First-principles data

Q: What does r2SCAN+rVV10 give for SnSe/PbI$_2$ bilayer?
A: The adhesion energy is 13.09 meV Å⁻², the interfacial distance is 3.558 Å and the interfacial dipole is 0.077 eV.

Q: What does r2SCAN+rVV10 give for Sb$_2$Te$_2$Se/SiH bilayer?
A: The adhesion energy is 8.73 meV Å⁻², the interfacial distance is 2.918 Å and the interfacial dipole is 0.019 eV.